Calculated properties

BaRhAsO6 (P312)
functional: r2SCAN + SOC
Rh orbital magnetic moment (spin quantization axis along [−0.02 0 1]): 0.008 Bohr magnetons
Rh orbital magnetic moment (spin quantization axis along [1 0 0.01]): 0.051 Bohr magnetons
O orbital magnetic moment (spin quantization axis along [1 0 0.01]): 0.005 Bohr magnetons

orthorhombic MgAlCrS4 (Imma, No. 74)
functional: r2SCAN + SOC
m_orb(Cr) for M ∥ b: -0.016 Bohr magnetons
orbital moment μ_L of Cr for spins parallel to the c axis: -0.019 Bohr magnetons

orthorhombic Fe14CoZn (Cmmm, No. 65)
functional: r2SCAN + SOC
orbital moment μ_L of Zn for spins parallel to the c axis: -0.002 Bohr magnetons
m_orb(Zn) for M ∥ b: -0.002 Bohr magnetons

monoclinic FeNi7Pd2 (P2/m, No. 10)
functional: r2SCAN + SOC
Fe orbital magnetic moment (spin quantization axis along [−0.39 0 1]): 0.057 Bohr magnetons
Pd orbital magnetic moment (spin quantization axis along [−0.39 0 1]): 0.028 Bohr magnetons
Fe orbital magnetic moment (spin quantization axis along [1 0 0.40]): 0.050 Bohr magnetons
Pd orbital magnetic moment (spin quantization axis along [1 0 0.40]): 0.024 Bohr magnetons

orthorhombic Hf5Co6Al (Immm, No. 71)
functional: r2SCAN + SOC
orbital moment μ_L of Al for spins parallel to the c axis: 0.001 Bohr magnetons
m_orb(Al) for M ∥ b: 0.004 Bohr magnetons

orthorhombic TiV14Cr (Cmmm, No. 65)
functional: r2SCAN + SOC
orbital moment μ_L of Ti for spins parallel to the c axis: -0.011 Bohr magnetons
orbital moment μ_L of Cr for spins parallel to the c axis: -0.012 Bohr magnetons
m_orb(Ti) for M ∥ a: -0.012 Bohr magnetons
m_orb(Cr) for M ∥ a: -0.015 Bohr magnetons

orthorhombic V4Mn3Ir (Pmmm, No. 47)
functional: r2SCAN + SOC
m_orb(Ir) for M ∥ b: 0.090 Bohr magnetons
m_orb(Ir) for M ∥ a: 0.076 Bohr magnetons

orthorhombic NaMnSeS (Pmmn, No. 59)
functional: r2SCAN + SOC
Mn orbital magnetic moment (spin quantization axis along [0.08 1 0]): 0.009 Bohr magnetons
orbital moment μ_L of Mn for spins parallel to the c axis: 0.012 Bohr magnetons

orthorhombic CoPt (Cmcm, No. 63)
functional: r2SCAN + SOC
orbital moment μ_L of Co for spins parallel to the c axis: 0.067 Bohr magnetons
orbital moment μ_L of Pt for spins parallel to the c axis: 0.096 Bohr magnetons
m_orb(Pt) for M ∥ b: 0.081 Bohr magnetons

cubic Mn2RuGe (F-43m, No. 216)
functional: r2SCAN + SOC
Ru orbital moment for magnetization along [1 −1 1]: -0.012 Bohr magnetons
Ge orbital moment for magnetization along [1 −1 1]: -0.002 Bohr magnetons
Ru orbital moment for magnetization along [110]: 0.010 Bohr magnetons
Ge orbital moment for magnetization along [110]: 0.002 Bohr magnetons

trigonal Ti3CrIn2C2 (P3m1, No. 156)
functional: r2SCAN + SOC
orbital moment μ_L of Cr for spins parallel to the c axis: -0.012 Bohr magnetons
m_orb(Cr) for M ∥ a: -0.016 Bohr magnetons

monoclinic V8MoCr2 (C2/m, No. 12)
functional: r2SCAN + SOC
m_orb(Cr) for M ∥ b: -0.010 Bohr magnetons
Cr orbital magnetic moment (spin quantization axis along [0.49 0 1]): -0.011 Bohr magnetons

orthorhombic V2IrGa (Immm, No. 71)
functional: r2SCAN + SOC
m_orb(Ir) for M ∥ b: 0.043 Bohr magnetons

orthorhombic CrMnAlB2 (Amm2, No. 38)
functional: r2SCAN + SOC
Cr orbital magnetic moment (spin quantization axis along [0 1 0.22]): 0.002 Bohr magnetons
Mn orbital magnetic moment (spin quantization axis along [0 1 0.22]): 0.012 Bohr magnetons
m_orb(Cr) for M ∥ a: 0.002 Bohr magnetons
m_orb(Mn) for M ∥ a: 0.011 Bohr magnetons

rhombohedral RbRuF6 (R-3m, No. 166)
functional: r2SCAN + SOC
orbital moment μ_L of Ru for spins parallel to the c axis: -0.027 Bohr magnetons
m_orb(Ru) for M ∥ a: -0.029 Bohr magnetons

tetragonal CrPt2Zn (I4/mmm, No. 139)
functional: r2SCAN + SOC
orbital moment μ_L of Cr for spins parallel to the c axis: 0.023 Bohr magnetons
m_orb(Cr) for M ∥ a: 0.057 Bohr magnetons

rhombohedral Sr2NiRh (R3m, No. 160)
functional: r2SCAN + SOC
orbital moment μ_L of Rh for spins parallel to the c axis: 0.014 Bohr magnetons
m_orb(Rh) for M ∥ a: 0.025 Bohr magnetons

TiNbFe2 (P4/mmm)
functional: r2SCAN + SOC
orbital moment μ_L of Ti for spins parallel to the c axis: -0.018 Bohr magnetons
orbital moment μ_L of Nb for spins parallel to the c axis: -0.017 Bohr magnetons
orbital moment μ_L of Fe for spins parallel to the c axis: 0.037 Bohr magnetons
m_orb(Ti) for M ∥ a: -0.022 Bohr magnetons
m_orb(Fe) for M ∥ a: 0.037 Bohr magnetons

orthorhombic Sc3CoCu (Fmmm, No. 69)
functional: r2SCAN + SOC
orbital moment μ_L of Co for spins parallel to the c axis: 0.019 Bohr magnetons
m_orb(Co) for M ∥ b: 0.017 Bohr magnetons

rhombohedral NaSr3RuO6 (R-3c, No. 167)
functional: r2SCAN + SOC
orbital moment μ_L of Ru for spins parallel to the c axis: -0.011 Bohr magnetons
m_orb(Ru) for M ∥ a: -0.010 Bohr magnetons

rhombohedral Fe3Co2Rh2 (R-3m, No. 166)
functional: r2SCAN + SOC
orbital moment μ_L of Rh for spins parallel to the c axis: 0.061 Bohr magnetons
m_orb(Rh) for M ∥ a: 0.064 Bohr magnetons

monoclinic Na2CeMnCl8 (P2/m, No. 10)
functional: r2SCAN + SOC
Mn orbital moment for magnetization along [3 0 −2]: 0.003 Bohr magnetons
m_orb(Ce) for M ∥ b: -0.021 Bohr magnetons
m_orb(Mn) for M ∥ b: 0.001 Bohr magnetons

tetragonal Rb2MnBrCl5 (I4mm, No. 107)
functional: r2SCAN + SOC
m_orb(Mn) for M ∥ a: 0.014 Bohr magnetons
m_orb(Br) for M ∥ a: 0.019 Bohr magnetons

rhombohedral LaNi2Pt (R-3m, No. 166)
functional: r2SCAN + SOC
orbital moment μ_L of Ni for spins parallel to the c axis: 0.019 Bohr magnetons
m_orb(Ni) for M ∥ a: 0.012 Bohr magnetons